At the r2SCAN + spin-orbit coupling level, monoclinic NaGaMo2O8 (C2/c, #15) shows a VB spin splitting of 0.00 meV, a valence-band linear Rashba/Dresselhaus spin-splitting coefficient of 0.00 eV Å, a SOC-induced conduction-band spin splitting of 0.00 meV and a k-linear conduction-band spin-splitting coefficient of 0.00 eV Å. At the r2SCAN + spin-orbit coupling level, Cs2TiSnO4 (Pmmn) shows a VB spin splitting of 0.00 meV, a valence-band linear Rashba/Dresselhaus spin-splitting coefficient of 0.00 eV Å, a SOC-induced conduction-band spin splitting of 0.00 meV and a k-linear conduction-band spin-splitting coefficient of 0.00 eV Å. At the r2SCAN + spin-orbit coupling level, Th(SO4)(TeO3) (P21/c) shows a VB spin splitting of 0.00 meV, a valence-band linear Rashba/Dresselhaus spin-splitting coefficient of 0.00 eV Å, a SOC-induced conduction-band spin splitting of 0.00 meV and a k-linear conduction-band spin-splitting coefficient of 0.00 eV Å. At the r2SCAN + spin-orbit coupling level, LiTi2(PO4)3 (R-3c) shows a VB spin splitting of 0.00 meV, a valence-band linear Rashba/Dresselhaus spin-splitting coefficient of 0.00 eV Å, a SOC-induced conduction-band spin splitting of 0.00 meV and a k-linear conduction-band spin-splitting coefficient of 0.00 eV Å. At the r2SCAN + spin-orbit coupling level, monoclinic RbGaCl3 (P2_1/c, #14) shows a VB spin splitting of 0.00 meV, a valence-band linear Rashba/Dresselhaus spin-splitting coefficient of 0.00 eV Å, a SOC-induced conduction-band spin splitting of 0.00 meV and a k-linear conduction-band spin-splitting coefficient of 0.00 eV Å. According to r2SCAN + spin-orbit coupling, C6H16FeN2O6P2 (P-1) has a VB spin splitting of 0.00 meV, a valence-band linear Rashba/Dresselhaus spin-splitting coefficient of 0.00 eV Å, a SOC-induced conduction-band spin splitting of 0.00 meV and a k-linear conduction-band spin-splitting coefficient of 0.00 eV Å. At the r2SCAN + spin-orbit coupling level, K2TlSc3F12 (R-3m) shows a VB spin splitting of 0.00 meV, a valence-band linear Rashba/Dresselhaus spin-splitting coefficient of 0.00 eV Å, a SOC-induced conduction-band spin splitting of 0.00 meV and a k-linear conduction-band spin-splitting coefficient of 0.00 eV Å. According to r2SCAN + spin-orbit coupling, Cs3Au2Br11 (P21/c) has a VB spin splitting of 0.00 meV, a valence-band linear Rashba/Dresselhaus spin-splitting coefficient of 0.00 eV Å, a SOC-induced conduction-band spin splitting of 0.00 meV and a k-linear conduction-band spin-splitting coefficient of 0.00 eV Å. According to r2SCAN + spin-orbit coupling, LaTaON2 (P1) has a VB spin splitting of 3 meV, a SOC-induced conduction-band spin splitting of 12 meV and a k-linear conduction-band spin-splitting coefficient of 0.28 eV Å. According to r2SCAN + spin-orbit coupling, monoclinic C14H18Ag2Br4N2 (P2_1/c, #14) has a VB spin splitting of 0.00 meV, a valence-band linear Rashba/Dresselhaus spin-splitting coefficient of 0.00 eV Å, a SOC-induced conduction-band spin splitting of 0.00 meV and a k-linear conduction-band spin-splitting coefficient of 0.00 eV Å. At the r2SCAN + spin-orbit coupling level, tetragonal InAlP2 (P-4m2, #115) shows a VB spin splitting of 0.00 meV, a conduction-band spin-orbit splitting Δ_SO of 0.054 eV, a SOC-induced conduction-band spin splitting of 1 meV and a k-linear conduction-band spin-splitting coefficient of 0.11 eV Å. At the r2SCAN + spin-orbit coupling level, tetragonal RbMg4AsP2 (P4/mmm, #123) shows a VB spin splitting of 0.00 meV, a valence-band linear Rashba/Dresselhaus spin-splitting coefficient of 0.00 eV Å, a SOC-induced conduction-band spin splitting of 0.00 meV and a k-linear conduction-band spin-splitting coefficient of 0.00 eV Å. According to r2SCAN + spin-orbit coupling, trigonal C2H5CuINS (P31c, #159) has a VB spin splitting of 7 meV, a valence-band linear Rashba/Dresselhaus spin-splitting coefficient of 0.07 eV Å and a SOC-induced conduction-band spin splitting of 0.00 meV. At the r2SCAN + spin-orbit coupling level, monoclinic titanium(IV) fluoride (TiF4) (C2/c, #15) shows a VB spin splitting of 0.00 meV, a valence-band linear Rashba/Dresselhaus spin-splitting coefficient of 0.00 eV Å, a SOC-induced conduction-band spin splitting of 0.00 meV and a k-linear conduction-band spin-splitting coefficient of 0.00 eV Å. According to r2SCAN + spin-orbit coupling, monoclinic Ca2Ti2SnO8 (C2/m, #12) has a VB spin splitting of 0.00 meV, a valence-band linear Rashba/Dresselhaus spin-splitting coefficient of 0.00 eV Å, a SOC-induced conduction-band spin splitting of 0.00 meV and a k-linear conduction-band spin-splitting coefficient of 0.00 eV Å. At the r2SCAN + spin-orbit coupling level, rhombohedral Ba2ScNbS6 (R-3m, #166) shows a VB spin splitting of 0.00 meV, a valence-band linear Rashba/Dresselhaus spin-splitting coefficient of 0.00 eV Å, a SOC-induced conduction-band spin splitting of 0.00 meV and a k-linear conduction-band spin-splitting coefficient of 0.00 eV Å. According to r2SCAN + spin-orbit coupling, triclinic C8H7N9O8 (P-1, #2) has a VB spin splitting of 0.00 meV, a valence-band linear Rashba/Dresselhaus spin-splitting coefficient of 0.00 eV Å, a SOC-induced conduction-band spin splitting of 0.00 meV and a k-linear conduction-band spin-splitting coefficient of 0.00 eV Å. According to r2SCAN + spin-orbit coupling, rhombohedral SrPdF6 (R-3, #148) has a VB spin splitting of 0.00 meV, a valence-band linear Rashba/Dresselhaus spin-splitting coefficient of 0.00 eV Å, a SOC-induced conduction-band spin splitting of 0.00 meV and a k-linear conduction-band spin-splitting coefficient of 0.00 eV Å. According to r2SCAN + spin-orbit coupling, rhombohedral magnesium aluminium oxide (MgAl2O4) (R3m, #160) has a VB spin splitting of 0.00 meV and a SOC-induced conduction-band spin splitting of 0.00 meV. At the r2SCAN + spin-orbit coupling level, monoclinic calcium selenite (CaSeO3) (P2_1/c, #14) shows a VB spin splitting of 0.00 meV, a valence-band linear Rashba/Dresselhaus spin-splitting coefficient of 0.00 eV Å, a SOC-induced conduction-band spin splitting of 0.00 meV and a k-linear conduction-band spin-splitting coefficient of 0.00 eV Å. According to r2SCAN + spin-orbit coupling, triclinic C17H14N2O3 (P-1, #2) has a VB spin splitting of 0.00 meV, a valence-band linear Rashba/Dresselhaus spin-splitting coefficient of 0.00 eV Å, a SOC-induced conduction-band spin splitting of 0.00 meV and a k-linear conduction-band spin-splitting coefficient of 0.00 eV Å. According to r2SCAN + spin-orbit coupling, triclinic C16H14N2O (P-1, #2) has a VB spin splitting of 0.00 meV, a valence-band linear Rashba/Dresselhaus spin-splitting coefficient of 0.00 eV Å, a SOC-induced conduction-band spin splitting of 0.00 meV and a k-linear conduction-band spin-splitting coefficient of 0.00 eV Å. At the r2SCAN + spin-orbit coupling level, monoclinic thallic bromide (TlBr3) (C2/m, #12) shows a VB spin splitting of 0.00 meV, a valence-band linear Rashba/Dresselhaus spin-splitting coefficient of 0.00 eV Å, a SOC-induced conduction-band spin splitting of 0.00 meV and a k-linear conduction-band spin-splitting coefficient of 0.00 eV Å. According to r2SCAN + spin-orbit coupling, C15H13NO4 (P-1) has a VB spin splitting of 0.00 meV, a valence-band linear Rashba/Dresselhaus spin-splitting coefficient of 0.00 eV Å, a SOC-induced conduction-band spin splitting of 0.00 meV and a k-linear conduction-band spin-splitting coefficient of 0.00 eV Å. At the r2SCAN + spin-orbit coupling level, Cs3TlF6 (I4/mmm) shows a VB spin splitting of 0.00 meV, a valence-band linear Rashba/Dresselhaus spin-splitting coefficient of 0.00 eV Å, a SOC-induced conduction-band spin splitting of 0.00 meV and a k-linear conduction-band spin-splitting coefficient of 0.00 eV Å. According to r2SCAN + spin-orbit coupling, Ti3GeO7 (P21/m) has a VB spin splitting of 0.00 meV, a valence-band linear Rashba/Dresselhaus spin-splitting coefficient of 0.00 eV Å, a SOC-induced conduction-band spin splitting of 0.00 meV and a k-linear conduction-band spin-splitting coefficient of 0.00 eV Å. At the r2SCAN + spin-orbit coupling level, orthorhombic K4OF2 (Pbam, #55) shows a VB spin splitting of 0.00 meV, a valence-band linear Rashba/Dresselhaus spin-splitting coefficient of 0.00 eV Å, a SOC-induced conduction-band spin splitting of 0.00 meV and a k-linear conduction-band spin-splitting coefficient of 0.00 eV Å. At the r2SCAN + spin-orbit coupling level, lizardite-2H1 (Mg3Si2O5(OH)4) shows a VB spin splitting of 0.00 meV and a SOC-induced conduction-band spin splitting of 0.00 meV. At the r2SCAN + spin-orbit coupling level, KLaTi2O6 (C2/c) shows a VB spin splitting of 0.00 meV, a valence-band linear Rashba/Dresselhaus spin-splitting coefficient of 0.00 eV Å, a SOC-induced conduction-band spin splitting of 0.00 meV and a k-linear conduction-band spin-splitting coefficient of 0.00 eV Å. At the r2SCAN + spin-orbit coupling level, tetragonal calcium hafnium oxide (CaHfO3) (I4/mcm, #140) shows a VB spin splitting of 0.00 meV, a valence-band linear Rashba/Dresselhaus spin-splitting coefficient of 0.00 eV Å, a SOC-induced conduction-band spin splitting of 0.00 meV and a k-linear conduction-band spin-splitting coefficient of 0.00 eV Å. At the r2SCAN + spin-orbit coupling level, monoclinic C20H11NO2 (C2/c, #15) shows a VB spin splitting of 0.00 meV, a valence-band linear Rashba/Dresselhaus spin-splitting coefficient of 0.00 eV Å, a SOC-induced conduction-band spin splitting of 0.00 meV and a k-linear conduction-band spin-splitting coefficient of 0.00 eV Å. At the r2SCAN + spin-orbit coupling level, trigonal K3LaSb2O6 (P-3m1, #164) shows a VB spin splitting of 0.00 meV, a valence-band linear Rashba/Dresselhaus spin-splitting coefficient of 0.00 eV Å, a SOC-induced conduction-band spin splitting of 0.00 meV and a k-linear conduction-band spin-splitting coefficient of 0.00 eV Å.